DFT results

According to PBE, tetragonal ordered InSb0.5As0.5 [P-4m2, No. 115] (remark: doubtful: it includes the strain energy of another functional's geometry) has an energy of mixing from InSb and InAs in the F-43m structure of 21.35 meV/atom.
According to PBE, cubic ordered InSb0.75As0.25 [P-43m, No. 215] has an energy of mixing from InSb and InAs in the F-43m structure of 14.83 meV/atom.